monoclinic BaCuSbSe$_{3}$ (P2$_{1}$/m, monoclinic) | a calculation of effective masses (r2SCAN on HSE06's structure, without spin-orbit coupling) (remark: or more) | effective hole mass m$_{h}$* along the direction of largest mass: 50 m0
tetragonal silicon diselenide (I-42d, tetragonal) | r2SCAN+rVV10 | effective hole mass m$_{h}$* along the direction of largest mass: 1.15 m0 | splitting between the top two valence bands at the VBM: 0.67 eV | closest approach in energy of the next band to the lowest conduction band in the vicinity of the CBM: 0.00 eV | smallest separation ΔE$_{min}$ to the next band for near-edge hole states: 0.32 eV